F8 In1 Ti2 in Immm | r2SCAN+U | net magnetization 0.063 T | spin polarization at E$_F$ 100 %
C$_{16}$H$_{24}$N$_2$NiO$_{14}$S$_2$ in P-1 | r2SCAN+rVV10 | net magnetization 0.043 T
Co3 Sc1 Si2 in C2/m | r²SCAN | net magnetization 0.12 T | spin polarization at E$_F$ 17 %
Ag3 Ba1 F12 Na4 in Im-3 | r²SCAN | net magnetization 0.13 T
RaCuAmS3 in Cmcm | r²SCAN | net magnetization 0.47 T | spin polarization at E$_F$ 100 %
Bi1 Np1 O6 Sc1 in P-31c | r²SCAN | net magnetization 0.090 T
Ag2CrSe2F in Pmmn | r²SCAN | net magnetization 0.32 T
PaCuPO in P4/nmm | r²SCAN | net magnetization 0.17 T | spin polarization at E$_F$ 78 %
Fe2 Mo1 Pt8 in C2/m | r²SCAN | net magnetization 0.59 T | spin polarization at E$_F$ -11 %
La1 Pd1 Y2 in Pnma | r²SCAN | net magnetization 0.087 T | spin polarization at E$_F$ 28 %
Hf1 Nb1 Ru2 in Fm-3m | r²SCAN | net magnetization 0.048 T | spin polarization at E$_F$ 40 %
Cl6 H4 N1 Re1 in C2/c | r2SCAN+rVV10 | net magnetization 0.12 T | spin polarization at E$_F$ 100 %
Ag1 Br6 Li1 U1 in Pnn2 | r2SCAN+U | net magnetization 0.086 T
B1 Ni8 V2 in Immm | r²SCAN | net magnetization 0.037 T | spin polarization at E$_F$ 17 %
Li2PuN2 in P-3m1 | r²SCAN | net magnetization 0.80 T | spin polarization at E$_F$ 100 %
Co1 Rh4 in R-3m | r²SCAN | net magnetization 0.43 T | spin polarization at E$_F$ -17 %
Ce2 Hf2 O5 S2 in I4/mmm | r²SCAN | net magnetization 0.12 T
Cl7 Ir1 Na3 in Cm | r2SCAN+rVV10 | net magnetization 0.039 T
Ce2ThN3 in P-3m1 | r²SCAN | net magnetization 0.19 T | spin polarization at E$_F$ 54 %
Ba8 In2 Rh1 in C2/m | r²SCAN | net magnetization 0.056 T | spin polarization at E$_F$ -13 %
In3 Pu1 S6 in P2$_1$/m | r²SCAN | net magnetization 0.26 T
Fe1 Ni2 Pd5 in Pbam | r²SCAN | net magnetization 0.71 T | spin polarization at E$_F$ -63 %
F11 Mn6 O1 in Cm | r2SCAN+U | net magnetization 0.46 T
S2 Se4 V1 W2 in P3m1 | r2SCAN+rVV10 | net magnetization 0.066 T | spin polarization at E$_F$ 22 %
B6 Fe22 W1 in F-43m | r²SCAN | net magnetization 2.00 T | spin polarization at E$_F$ -31 %
PbMgCoF6 in P-31c | r2SCAN+U | net magnetization 0.27 T
Cu1 Li7 N4 Yb2 in Imm2 | r²SCAN | net magnetization 0.013 T | spin polarization at E$_F$ -76 %
Ca5Bi3 in P63/mcm | r2SCAN+rVV10 | net magnetization 0.042 T | spin polarization at E$_F$ -19 %
F6 Fr2 K1 Ru1 in Fm-3m | r²SCAN | net magnetization 0.060 T
Ti4VS8 in R-3m | r²SCAN | net magnetization 0.049 T | spin polarization at E$_F$ -89 %
Ba6AmO8 in Fm-3m | r²SCAN | net magnetization 0.18 T
Co8 Cr1 Hf3 in R3m | r²SCAN | net magnetization 0.98 T | spin polarization at E$_F$ -55 %